Simulation summary

SevenNet-0 (machine-learned potential) predicts that KAlTe2 [P3m1, #156] has a C44 of 1.12 GPa and a νH of 0.396.
MACE-MPA-0 (machine-learned potential) gives Cu2InAlO4 [P-3m1] (on the lattice of Cu2InGaO4) a C44 of 32.15 GPa, a νH of 0.329, a polycrystalline longitudinal sound velocity of 5.716 km/s, an aggregate shear-wave velocity VS of 2.888 km/s and a Debye temperature derived from elastic moduli of 410.6 K.
PET-OMat-S (machine-learned potential) predicts that Fe7Si4 [P-6m2, #187] has a C44 of 45.47 GPa, a νH of 0.339, a polycrystalline longitudinal sound velocity of 6.326 km/s, an aggregate shear-wave velocity VS of 3.126 km/s and a Debye temperature derived from elastic moduli of 458.3 K.
PET-MAD-S 1.6+D3(BJ) (machine-learned potential) predicts that BiSbTe3 [R3m] has a C44 of 19.64 GPa.